Calculated properties

Task: estimate the DFT-PBEsol result for η2-CuAl (+2.25% biaxial (001) strain at constant perpendicular cell length).
Answer: average DOS within approximately ±0.2 eV of the Fermi level 0.216 states/eV per atom, ΔE vs. the undeformed cell 11.40 meV atom⁻¹ and half-trace of the in-plane stress tensor (compression negative) 5.863 GPa

Task: estimate the EAM (force field) result for CuAg2Co3 (space group C2/m, monoclinic).
Answer: compression modulus 144 GPa